Simulation summary

Compound, Symmetry, System, Method, Remark, Result
zinc-blende aluminum arsenide, F-43m, "(001) plane strained biaxially by +1.5%, remaining dimensions unchanged", PET-OMat-S+D3(BJ) (machine-learned potential), -, strain energy Es 5.060 meV per atom; half-trace of the in-plane stress tensor (compression negative) 2.309 GPa
As2In7P5, R3m, "(0001) biaxial strain, ε = +1%", PBE+D3(BJ), -, strain energy Es 2.071 meV per atom; half-trace of the in-plane stress tensor (compression negative) 1.224 GPa
ZrTaC2, Pmm2, -2.25% biaxial strain in the (001) plane, DFT (PBEsol), doubtful, strain energy Es 24.11 meV per atom
Mo2NbP4Ta, P3m1, sheared by +1.8% between the [1-100] and [0001] axes, SevenNet-l3i5 (machine-learned potential), -, strain energy Es 2.190 meV per atom; shear stress 2.533 GPa
GeS2, I-42d, +1% uniaxial strain along [110], PET-OMat-S (machine-learned potential), -, "strain energy Es 0.146 meV per atom; uniaxial stress (+ tensile, − compressive) 0.172 GPa"
Ruddlesden-Popper strontium orthotitanate, I4/mmm, "(100) biaxial strain, ε = +1.5%", rigid-ion Morse (force field), -, strain energy Es 3.877 meV per atom; half-trace of the in-plane stress tensor (compression negative) 2.916 GPa
Ge2N4Si, I-42d, "(001) plane strained biaxially by +2%, remaining dimensions unchanged", DFT (PBE), -, strain energy Es 11.81 meV per atom; half-trace of the in-plane stress tensor (compression negative) 8.446 GPa
Pb2HfTiO6, Pmm2, "+2% uniaxial strain along [010], other dimensions held", DFT (PBEsol), -, "strain energy Es 3.907 meV per atom; uniaxial stress (+ tensile, − compressive) 4.985 GPa"
high quartz (silicon dioxide), -, "(0001) biaxial strain, ε = +2.4%", Tersoff (force field), -, strain energy Es 5.364 meV per atom; half-trace of the in-plane stress tensor (compression negative) 2.522 GPa
CuAu-ordered AlInAs2, P-4m2, "+2.4% biaxial strain in the (001) plane, other dimensions held", MACE-MPA-0 (machine-learned potential), -, strain energy Es 12.19 meV per atom; half-trace of the in-plane stress tensor (compression negative) 2.930 GPa
SeTeW, -, "ultrathin sheet, strained +2% along both in-plane axes", PET-OMat-S (machine-learned potential), -, strain energy Es 10.18 meV per atom; avg. in-plane σ2D (tension > 0) 2.274 N/m
Hf3O8Zr, P-42m, "(001) plane strained biaxially by +2%, remaining dimensions unchanged", PET-MAD-S 1.6 (machine-learned potential), -, strain energy Es 16.72 meV per atom; half-trace of the in-plane stress tensor (compression negative) 11.50 GPa
PrAu2Al2, P4/nmm, +0.75% biaxial strain in the (110) plane, SevenNet-l3i5 (machine-learned potential), -, strain energy Es 0.672 meV per atom; half-trace of the in-plane stress tensor (compression negative) 0.692 GPa
Hf2SSe2Te, Cm, "[001] axis strained by +2.4%, remaining dimensions unchanged", PBE+D3(BJ), -, "strain energy Es 4.214 meV per atom; uniaxial stress (+ tensile, − compressive) 2.450 GPa"
C2SiZr, P3m1, "(0001) biaxial strain, ε = +2%", DFT (PBEsol), -, strain energy Es 9.487 meV per atom; half-trace of the in-plane stress tensor (compression negative) 5.773 GPa
ZnO, P42/mnm, +1% uniaxial strain along [001], SevenNet-l3i5 (machine-learned potential), -, "strain energy Es 0.443 meV per atom; uniaxial stress (+ tensile, − compressive) 1.099 GPa"